First-principles data

koutekite (As2Cu5) by r2SCAN meta-GGA => reflectance (450 nm) 56 %, reflectance (550 nm) 50 %, reflectance (633 nm) 44 %, reflectance (650 nm) 43 %
As4Cu3Sr2 (P-4m2) by r2SCAN meta-GGA => reflectance (450 nm) 40 %, reflectance (550 nm) 41 %, reflectance (633 nm) 44 %, reflectance (650 nm) 43 %